Simulation summary

- monoclinic CsScH2P2O8 [P2_1/c]: DFT (PBEsol) (remark: without LO-TO splitting) top optical phonon 3356 cm⁻¹
- monoclinic Ba2C2Cl [C2/c]: SevenNet-0 (machine-learned potential) (remark: without LO-TO splitting) top optical phonon 1714 cm⁻¹
- monoclinic C20H8N2S4 [P2_1], at 4.5 GPa: r²SCAN+D3(BJ) (remark: without LO-TO splitting) top optical phonon 3301 cm⁻¹
- HfSiSe [P4/nmm], +1% biaxial strain in the (100) plane: PET-OMat-S (machine-learned potential) (remark: without LO-TO splitting) top optical phonon 327 cm⁻¹